Computed values

1. Si-rich a-SiN:H with 13 at.% H (Si52N56H16 model), reaction Si-H + H2 → Si-H + H2 of one molecule with one Si-H bond, at one 1.46 Å bond picked as typical, with the attacked Si bonded to 1 H, 2 N and 1 Si, and the leaving H to 1 Si, in the product: r2SCAN+rVV10 (remark: the glass is a bond-switching model) distance of the molecule's attacking hydrogen atom from the attacked silicon atom 1.46 Å